Computed values

Within DFT (r2SCAN), the recoil ejection of SiF from the surface of initially bare Si(100), with buckled dimers (p(2×2)), then modified (added F: 3.4 per nm²) (kick along the outward normal to the group SiF as a whole, which has 3 Si-Si bonds to the surface and whose Si lies 1.52 Å below the highest atom, 1.18 nm² cell at 0 K) (remark: this method missed its lab check on differences between elements' cohesive energies) is found to have a frozen-atom removal energy (to take neutral SiF far away with every atom frozen) of 6.23 eV.